Calculated properties

Formula	System	Theory	Result
[MnCl$_2$(H$_2$O)$_4$]⁺(aq)	octahedral, quintet	B3LYP-D4/C-PCM with 12 explicit outer waters	average bond distance r(Mn–Cl) 2.300 angstrom; ⟨r(Mn–OH2)⟩ 2.117 angstrom; number of solute–H···OH₂ hydrogen bonds to the outer waters 8; number of H-bonds accepted by the solute from the outer waters 2
aqueous [MnCl3(OH)]²⁻	tetrahedral, sextet	B3LYP-D4/C-PCM with 12 explicit outer waters	average bond distance r(Mn–Cl) 2.423 angstrom; average manganese–hydroxide bond distance 2.008 angstrom; number of solute–H···OH₂ hydrogen bonds to the outer waters 1; number of H-bonds accepted by the solute from the outer waters 8
[MnCl(OH)(H$_2$O)$_4$]⁺(aq)	octahedral, quintet	B3LYP-D4/C-PCM with 12 explicit outer waters	average bond distance r(Mn–Cl) 2.285 angstrom; average manganese–hydroxide bond distance 1.873 angstrom; ⟨r(Mn–OH2)⟩ 2.137 angstrom; number of solute–H···OH₂ hydrogen bonds to the outer waters 8; number of H-bonds accepted by the solute from the outer waters 4